Computed values

formula  space group  theory  result
orthorhombic MgCuPdAu  Pmmm, #47  DFT-r2SCAN  formation energy from the elements -0.46 eV/atom
tetragonal ordered Cs₀.₅Rb₀.₅AgS  P4mm, #99  DFT-PBEsol  elastic stiffness constant C13 17.66 GPa; elastic stiffness constant C33 29.69 GPa; elastic stiffness constant C44 10.74 GPa; Poisson's ratio ν_H in the Hill approximation 0.279; longitudinal wave velocity of the polycrystalline aggregate 2.812 km s⁻¹; transverse sound velocity v_t of the polycrystalline aggregate 1.556 km s⁻¹